{"compound": "RuO(chd) adsorbed on Ru(10-11)", "system": "chd: 1,3-cyclohexadiene", "method": "optB88-vdW//rev-vdW-DF2", "remark": "the same calculation in rev-vdW-DF2 missed its lab check", "formation energy relative to Ru(s), CH4(g), H2O(g) and H2(g) [eV]": 4.36}